Crystal, System, Method, Result
diamond (111) (H-terminated apart from the reacting site), "reaction C2H2(g) → C2H2* (addition to dangling bonds; one C atom bonds to each site) at two neighbouring top atoms (bare C and bare C), 0.88 nm² slab cell", r2SCAN+rVV10, length of the new C-C bond in the product (shorter of two) 1.54 Å; length of the new C-C bond in the product (longer of two) 1.54 Å
4H-SiC(0001) with bilayer-height steps and H termination away from the reaction site, "reaction C2H2(g) → C2H2* (addition to dangling bonds; one C atom bonds to each site) at an atom of a step's edge and a top atom bonded to it (bare C and bare Si), 2.62 nm² slab cell", r2SCAN+rVV10, length of the new C-C bond in the product 1.53 Å; length of the new C-Si bond in the product 1.86 Å